F4FeLi [Cmmm, No. 65] / PBEsol (remark: not the ground state) / magnetic moment 0.83 μB/atom
L12 MnPt3 [Pm-3m, No. 221], (111) surface plane, 4.5 Å thick film / PBE / magnetic moment 1.20 μB/atom
Ag3V [Pm-3m, No. 221], (111) surface plane, 4.8 Å thick film / LDA / magnetic moment 0.87 μB/atom
ordered Tm2Cd0.5Hg0.5S4 [F-43m, No. 216] / LDA / magnetic moment 0.53 μB/atom
Ni2Pt, (001) thin film, slab thickness ca. 12 Å, Miller indices {110} in the underlying cubic lattice, Cu substitution at the outermost Ni positions / PBEsol / magnetic moment 0.35 μB/atom
L10 PdNi [P4/mmm], (110) surface, 7.5 Å film / PBEsol / magnetic moment 0.57 μB/atom
FeNi [P-6m2, No. 187], (11-20) surface plane, 4.9 Å thick film / PBE / magnetic moment 1.78 μB/atom
CoCu [P-6m2, No. 187], (11-20) surface plane, 3.7 Å thick film / PBE / magnetic moment 0.94 μB/atom